First-principles data

Formula; Symmetry; Method; Result; experiment
tetragonal CaZn2Ge2; I4/mmm; r2SCAN+rVV10; "density ρ 5.55 g/cm3; energy above the convex hull of competing phases 15 meV atom⁻¹; crystal binding energy relative to isolated atoms 3.12 eV atom⁻¹; total density of states (TDOS) at E_F 0.22 per eV per atom"; -
Na2SO3; P-3; DFT (r2SCAN); "density ρ 2.69 g/cm3; energy above the convex hull of competing phases 69 meV atom⁻¹; crystal binding energy relative to isolated atoms 4.08 eV atom⁻¹"; density 2.633 g/cm³ (288 K), cohesive energy 2364 kJ/mol, or 4.0835 eV per atom (enthalpy of atomisation at 298 K)
CeRu4As12; Im-3; DFT (r2SCAN); "density ρ 7.73 g/cm3; energy above the convex hull of competing phases -23 meV atom⁻¹; crystal binding energy relative to isolated atoms 4.29 eV atom⁻¹; total density of states (TDOS) at E_F 0.05 per eV per atom"; -
tetragonal PbPr2O2; I4/mmm; DFT (r2SCAN); "density ρ 7.31 g/cm3; energy above the convex hull of competing phases -21 meV atom⁻¹; total density of states (TDOS) at E_F 0.31 per eV per atom"; -
cubic La2O3; Ia-3; DFT (r2SCAN); "density ρ 5.88 g/cm3; energy above the convex hull of competing phases -443 meV atom⁻¹; crystal binding energy relative to isolated atoms 6.96 eV atom⁻¹"; "density 5.898 g/cm³ (cubic); La2O3 (P-3m1): cohesive energy 6.98 eV per atom (atomization enthalpy at 298 K, from measured heats, thermochemical cycle)"
Ca3MgTe4; R-3m; DFT (r2SCAN); "density ρ 4.40 g/cm3; energy above the convex hull of competing phases 31 meV atom⁻¹; crystal binding energy relative to isolated atoms 3.81 eV atom⁻¹"; -
orthorhombic RbCu2TaTe4; Ama2; r2SCAN+rVV10; "density ρ 6.08 g/cm3; energy above the convex hull of competing phases -5 meV atom⁻¹; crystal binding energy relative to isolated atoms 3.96 eV atom⁻¹"; -
monoclinic NaNbS6; Cc; r2SCAN+rVV10; "density ρ 3.07 g/cm3; energy above the convex hull of competing phases -23 meV atom⁻¹; crystal binding energy relative to isolated atoms 4.08 eV atom⁻¹"; -